Calculated properties

| Crystal | Space group | Method | E_f [eV/atom] |
|---|---|---|---|
| LaY2In3 | No. 123 | DFT-r2SCAN | -0.62 |
| C2H7AgN6O | No. 14 | r2SCAN+rVV10 | -0.10 |